{"formula": "titanium diboride (TiB2)", "sg": "P6/mmm", "case": "dissolved Os, Δμi ≤ 0 and vacancy E_f ≥ 0 as the only bounds on the rich limits, no limits from other compounds", "xc": "r²SCAN", "remark": "this method missed its lab check; may not be converged with the cell's size; this route is in doubt", "equilibrium activation energy for diffusion by the Ti vacancy mechanism, relative to its most stable site (Ti-rich limit) [eV]": 10.15, "Q (V_Ti mechanism, equilibrium, B-rich, from the most stable site) [eV]": 6.79}
{"formula": "titanium monosilicide (TiSi)", "sg": "Pnma", "case": "dissolved Cu, Δμi ≤ 0 and vacancy E_f ≥ 0 as the only bounds on the rich limits, no limits from other compounds", "xc": "r²SCAN", "remark": "this method missed its lab check", "equilibrium activation energy for diffusion by the Ti vacancy mechanism, relative to its most stable site (Ti-rich limit) [eV]": 9.72, "Q (V_Ti mechanism, equilibrium, Si-rich, from the most stable site) [eV]": 4.89}
{"formula": "Ti5Si3", "sg": "P63/mcm", "case": "dissolved Sb, rich limits set by the pure elements or spontaneous vacancies, ignoring other compounds", "xc": "RPBE on r2SCAN geometries", "remark": "the same calculation in r2SCAN missed its lab check; this route is in doubt", "equilibrium activation energy for diffusion by the Ti vacancy mechanism, relative to its most stable site (Ti-rich limit) [eV]": 8.11, "Q (V_Ti mechanism, equilibrium, Si-rich, from the most stable site) [eV]": 4.09}
{"formula": "RuTi", "sg": "Pm-3m", "case": "dissolved La, Δμi ≤ 0 and vacancy E_f ≥ 0 as the only bounds on the rich limits, no limits from other compounds", "xc": "optB86b-vdW on r2SCAN geometries", "remark": "the same calculation in r2SCAN missed its lab check; this route is in doubt", "Q (V_Ti mechanism, equilibrium, Ru-rich, from the most stable site) [eV]": 4.04, "equilibrium activation energy for diffusion by the Ti vacancy mechanism, relative to its most stable site (Ti-rich limit) [eV]": 5.57}